Computed values

Compound, Space group, System, Functional, Remark, Result
corundum (alumina), -, "Mg-F pair (Mg(Al)–F(O)), charge +1, spin 1/2, about C1 symmetry, nucleus: O with 4 Al at 1.86 to 2.01 Å, 2.62 Å from the atom with the most spin", HSE06, "HSE06, which gave the structure, may spread the hole too far", a_iso(¹⁷O) -1.42 MHz; uniaxial hyperfine constant b of the oxygen-17 nucleus (A∥ = a + 2b) -5.99 MHz; e²qQ/h for ¹⁷O 2.27 MHz; η_Q 0.67; Voronoi spin population of the atom 0.031 electrons; local p-channel spin population (PAW-sphere projection) 0.029 electrons
molybdenum (Mo), Im-3m, "periodically ordered alloy containing 1 In_Mo per 16 Mo lattice sites, neutral Mo15In supercell, space group Pm-3m, uniaxial tension along [100], transverse stresses relaxed", r²SCAN, -, separation of the neighboring molybdenum atoms pulled apart most under tensile loading to 0% strain 3.238 angstrom; separation of the neighboring molybdenum atoms pulled apart most under tensile loading to 1% strain 3.274 angstrom; separation of the neighboring molybdenum atoms pulled apart most under tensile loading to 2.5% strain 3.330 angstrom; separation of the neighboring molybdenum atoms pulled apart most under tensile loading to 5% strain 3.426 angstrom; separation of the neighboring molybdenum atoms pulled apart most under tensile loading to 7.5% strain 3.523 angstrom; separation of the neighboring molybdenum atoms pulled apart most under tensile loading to 10% strain 3.620 angstrom
a Ga dangling bond (backed by three As) near the interface of Al2O3 on In0.5Ga0.5As(110), -, "1.2 Å into the In0.5Ga0.5As from interface 1, the upper (110) face of In0.5Ga0.5As against Al2O3, total charge +1, reaction: Ga-H + H on an anion → bare Ga + H2", HSE06, one path at one site in one model; an end point may not be fully relaxed; not checked against measurements, "initial state (IS) energy with the zero set at the noninteracting neutral dangling bond, gas-phase H2 and In0.5Ga0.5As valence-band-edge hole -1.68 eV; ΔE of the transition state vs. lone neutral DB, free H2 and one hole at E_VBM(In0.5Ga0.5As) -0.39 eV"
tantalum disilicide (TaSi2), P6222, "Be incorporated on the Si sublattice, Δμ_i ≤ 0 and vacancy E_f ≥ 0 as the only bounds on the rich limits, no limits from other compounds", RPBE on r2SCAN geometries, not checked against measurements, "solution energy of Be under Ta-rich conditions, relative to bulk Be -0.29 eV; solution energy of Be under Si-rich conditions, relative to bulk Be 0.37 eV"
amorphous 4:1:1 indium-gallium-zinc oxide, -, "O atom (bonded to 2 In and 1 Ga; 2.38 Å from the defect) at interstitial H (charge -1; as a hydroxyl; nearest metals In at 2.6 Å, In at 2.7 Å, In at 2.7 Å, In at 2.7 Å and In at 2.7 Å)", r²SCAN, "such values missed their lab check; a learned potential made the glass; the structure isn't a minimum in HSE06; it may ionize in a larger cell; metals trap two of the electrons, and in HSE06 such forms are almost never as stable as charge +1", nuclear quadrupole coupling constant C_Q of ¹⁷O 4.77 MHz; asymmetry parameter η of the electric field gradient tensor 0.29
rearranged form of amorphous Si3N4 with NH2 and NH, -, "one impact of a neutral 50 eV Ar atom, incident at 75° from the normal, on a line that passes 0.93 Å from H 0.8 Å below the top and 1.55 Å from N 1.4 Å below the top, slab at 0 K, depths below the host's highest atom, negative above it", r2SCAN molecular dynamics, "one trajectory, not a mean; a learned potential made the glass", kinetic energy of the substrate at t = 176.7 fs 3.31 eV
m-hafnium oxide, -, "Li-Si pair (Li(i)–Si(Hf)), charge -1, atom: Li with 5 O at 1.95 to 2.23 Å, 1 Si at 2.21 Å and 4 Hf at 2.65 to 2.81 Å, part of the defect", r²SCAN, -, ground-state Bader charge of Li 0.82 e
amorphous InGaZnO4, -, "Zn atom (with a share of the trapped electrons; neighbours O at 2.03, 2.04 and 2.07 Å; nearest metal In at 2.64 Å; 5.49 Å from the defect) at interstitial H (charge -1; as a hydroxyl; nearest metals Ga at 2.6 Å, Ga at 2.7 Å, In at 2.9 Å, Ga at 3.0 Å and Ga at 3.4 Å)", LAK ΔSCF on r2SCAN geometries, "not checked against measurements; a learned potential made the glass; metals trap two of the electrons, and in HSE06 such forms are almost never as stable as charge +1; includes a lasting rearrangement of the glass; without the cell's charged background, about 0.2 eV higher per unit of positive charge", Zn 2p core-level binding energy shift relative to the Zn average in the defect-free film 0.35 eV
supported In_4 cluster on bare c-TaN(100) with a distorted substrate, -, "putative global minimum, unreacted with the surface", r2SCAN+rVV10, "this method missed its lab check; the slab's magnetism may be an artefact; a cluster changed between flat and heaped in this method; the heaped form may be barely stable, or a saddle; a soft, vacancy-free slab, unlike the real crystal", "energy per atom to break the cluster up completely into isolated adatoms on the surface 0.22 eV; detachment energy of one atom to an isolated adatom 0.17 eV; E_bind per atom, free-atom reference (positive = stable) 2.68 eV; dissociation energy into adsorbed 2-atom and 2-atom clusters 0.32 eV"
short-circuited TiN(111)/HfO2(001)/TiN(111) capacitor with a polar Pca2_1 film and Ti-terminated electrodes, -, "8 cation planes thick, rock-salt TiN strained to fit the film, abrupt single-domain model, polarization counted from cubic fluorite, with 1 O removed for each outermost cation at its top interface", r2SCAN+rVV10, not checked against measurements; an energy is sensitive to spin, up-polarity energy with respect to down polarity -0.11 J/m2
"α-cristobalite SiO2(101) with 4.9 single silanols per nm², after adding 4.9 HCl per nm²", -, "one impact of a neutral 25 eV Ar atom, incident along the normal, aimed at a point 0.1 Å from the highest Si atom, on a line that passes 1.42 Å from Cl 2.3 Å above the top and 0.07 Å from H 0.8 Å above the top, slab at 0 K, depths below the host's highest atom, negative above it", r2SCAN molecular dynamics, "the total energy wasn't well conserved; one trajectory, not a mean", potential energy gain after 33.9 fs 1.99 eV; potential energy gain after 41.4 fs 3.01 eV; potential energy gain after 87.5 fs 6.21 eV; potential energy gain after 161.7 fs 10.98 eV; potential energy gain after 304.7 fs 6.67 eV; potential energy gain after 443.7 fs 4.46 eV
amorphous Ga-Zn oxide (Ga:Zn = 2:1), -, "Zn atom (with a share of the trapped electrons; neighbours O at 1.92 and 2.06 Å; nearest metal Zn at 2.42 Å; 1.62 Å from the defect) at an O vacancy (charge 0; the missing O was bonded to 2 Ga and 2 Zn; nearest metals Zn at 1.6 Å, Zn at 1.6 Å, Ga at 1.9 Å, Ga at 2.5 Å and Ga at 3.5 Å)", LAK on r2SCAN geometries, such values missed their lab check; a learned potential made the glass, QCC C_Q for Zn-67 42.7 MHz; asymmetry parameter η of the electric field gradient tensor 0.55
bare Ge(100) p(2×2) surface with tilted dimers, -, "surface Ge atom (bonded to 3 Ge, and to C of the adsorbate; 0.5 Å below the adsorbate-free surface's top heavy atom) beside the adsorbed product of the step MgCp2 → Mg(C5H5)* + C5H5*, θ = 0.78 nm⁻²", r2SCAN on r2SCAN+rVV10 geometries, the product may have lower forms, "ground-state Bader charge of Ge 0.27 e; final-state partial charge on Ge from Bader analysis, including the charge of the core hole -0.01 e"
2H-MoS2, P63/mmc, "Se on S's site next to Se on S's site, 2H polytype, at the measured lattice, charge 0, atom: Mo with 4 S at 2.40 Å and 2 Se at 2.51 Å, 2.5 Å from the defect", HSE06 ΔSCF on r2SCAN geometries, "such values missed their lab check, which had only other elements", binding-energy shift of the Mo 3d photoemission peak from its position in the defect-free material -0.16 eV
reaction SiH2N(C(CH3)(NCH3))(CH3)* → Me-amd* + SiH2* on Ni/Si-terminated NiSi(010) (axes b < a < c), -, "Me-amd: N,N'-dimethylacetamidinate", rev-vdW-DF2, -, "N-Si bond length in the transition state (breaking bond) 2.60 angstrom; abs(ν_imag) at the TS, rigid slab 105 cm^-1; net atomic Bader charges summed over the adsorbate in the transition state -1.73 e; zero-point vibrational energy correction to the forward reaction barrier -0.05 eV"
MgO, Fm-3m, "Sc on Mg's site next to a vacancy of Mg, charge 0, spin 1/2, about Cs symmetry, nucleus: Sc with 6 O at 2.03 to 2.18 Å, part of the defect, 4.59 Å from the atom with the most spin", PBEsol on HSE06 geometries, "transition-metal guests' couplings missed their lab check; HSE06, which gave the structure, may spread the hole too far", isotropic component of the ⁴⁵Sc hyperfine interaction -0.25 MHz; axial ⁴⁵Sc HFC parameter b (A_∥ = A_iso + 2b) 0.27 MHz
amorphous ternary oxide containing indium and zinc in a mole ratio of 5 to 1, -, "H atom (neighbours In at 1.82 Å (which has 6 O), In at 2.24 Å (4 O), In at 2.26 Å (5 O); nearest O at 2.27 and 2.41 Å) at an O vacancy with one H 2.3 Å away (charge 0; as H on metal; the missing O was bonded to 3 In; the metals nearest to the vacant site are In at 1.9 Å, In at 2.1 Å, In at 2.2 Å, In at 2.9 Å and In at 3.3 Å)", LAK on r2SCAN geometries, not checked against measurements; a learned potential made the glass; it may ionize in a larger cell; this form is never the stable one in HSE06, Fermi contact term of the ¹H hyperfine interaction 80.5 MHz; principal hyperfine parameter A_ii of ¹H (smallest in magnitude) 77.8 MHz; principal hyperfine parameter A_ii of ¹H (second largest in magnitude) 78.9 MHz; strongest principal hyperfine coupling to the hydrogen-1 nucleus 84.6 MHz
the reaction AlClI* → AlCl* + I* on Al-terminated NiAl(100), -, -, r2SCAN+rVV10//rev-vdW-DF2, the same calculation in rev-vdW-DF2 missed its lab check; the saddle is mainly another motion than the bond's breaking, "forward barrier E_a,fwd, referenced to the adsorbed reactant 0.02 eV"
HfZrO4, Pc, "Ga on Hf's site next to a vacancy of O, on the O site with 2 Hf + 1 Zr neighbours at a mean 2.11 Å, net spin 0 μB at charge -1 and 1 μB at charge -2", HISS, such values missed their lab check, "E_opt (vertical), electron photoionization to the conduction band from charge -2 1.63 eV"
"Ca/Ta co-substituted Pca2₁ ZrO2 (Ca on 6.25% of cation sites, Ta on 12.5% of cation sites)", -, "no applied stress, one quasirandom Zr26Ta4Ca2O64 supercell, single-domain homogeneous reversal, Pbcm-mediated, O crossing from one side of the cation planes to the other", r2SCAN+rVV10, -, "mean anion displacement between the two polarization states, relative to the cations 0.720 angstrom; average effective charge carried by an anion during switching -2.02 e"
bond scission of adsorbed CH2CCHC that gives CH2C* and CHC* on the Al-terminated (10-11) surface of Ni2Al3, -, -, rev-vdW-DF2, -, "C–C distance at the transition state (breaking bond) 2.16 angstrom; abs(ν_imag) at the TS, rigid slab 251 cm^-1; net atomic Bader charges summed over the adsorbate in the transition state -4.40 e; zero-point vibrational energy correction to the forward reaction barrier -0.09 eV"
amorphous ternary oxide containing indium and gallium in a mole ratio of 1 to 2, -, "O atom (bonded to 3 Ga; 3.54 Å from the defect) at an O vacancy (charge +2; the missing O was bonded to 3 Ga; nearest metals Ga at 1.9 Å, Ga at 2.1 Å, Ga at 2.4 Å, Ga at 3.1 Å and In at 3.3 Å)", r²SCAN, such values missed their lab check; a learned potential made the glass, nuclear quadrupole coupling constant C_Q of ¹⁷O 4.23 MHz; asymmetry parameter η of the electric field gradient tensor 0.69
"Ba/Nb co-substituted Pca2₁ Hf0.5Zr0.5O2 (Ba on 6.25% of cation sites, Nb on 12.5% of cation sites)", -, "no applied stress, one SQS realization with cell contents Hf13Zr13Nb4Ba2O64", r2SCAN+rVV10, -, crystal volume per cation-sublattice site 34.16 Å^3; average polar anion displacement relative to the fluorite structure 0.301 angstrom
adsorbate-free Ru(0001), -, "band of the C-C stretch of CH bonded to two C and Co (the lower in wavenumber of 2 such; one mode per cell) at the reacting site after the step CoCp(CO)2 → Co(C5H5)(CO)* + CO*, 1.0 nm² supercell", r2SCAN+rVV10, not checked against measurements; the product may have lower forms, absolute IR intensity A per cell (E-field perpendicular to the surface) 0.6 km/mol